Computed values

Task: estimate the HISS result for near-interface P vacancy in a pseudomorphic In0.5Ga0.5As/InP(001) heterostructure (2.3 Å into the InP from interface 1) (remark: one site in one model; a metastable level in HSE06; the same calculation in HSE06 missed its lab check).
Answer: (+3/+2) charge transition level above the VBM of In0.5Ga0.5As 0.14 eV and (0/-1) charge transition level above the VBM of In0.5Ga0.5As 0.76 eV

Task: estimate the DFT-HSE06 result for gallium on the arsenic site near the interface of Al2O3 on cation-terminated In0.5Ga0.5As(001) (2.6 Å into the In0.5Ga0.5As from interface 1, the upper cation-terminated (001) face of In0.5Ga0.5As against Al2O3, at a site bonded to 2 Ga + 2 In) (remark: one site in one model; one charge is only metastable; includes a wider rearrangement of the stack; this method missed its lab check).
Answer: (-1/-2) charge transition level above the VBM of In0.5Ga0.5As 0.95 eV, energy from the -1/-2 defect transition level up to the In0.5Ga0.5As CBM -0.43 eV, (-1/-2) charge transition level above the VBM of amorphous Al2O3 3.33 eV and E_CBM(a-Al2O3) − ε(-1/-2) 2.11 eV